First-principles data

## H_i point defect near the interface of a-HfO2 on a-In3GaZn2O8, 6.2 Å into the amorphous HfO2 from interface 2, bonded to 1 O at charge +1, bonded to 3 Hf at charge -1
hybrid DFT (HSE06) results
remark: one site in one model; one charge is only metastable; the H stays a proton, with its electrons on the stack's own atoms; a charge may be bound only by the small cell; this method missed its lab check
thermodynamic charge-state transition energy (+1/0) measured from the valence band top of amorphous In3GaZn2O8: 5.89 eV
(+1/0) charge transition level below the CBM of amorphous In3GaZn2O8: -3.63 eV
thermodynamic charge-state transition energy (+1/0) measured from the valence band top of amorphous HfO2: 5.80 eV
(+1/0) charge transition level below the CBM of amorphous HfO2: -0.24 eV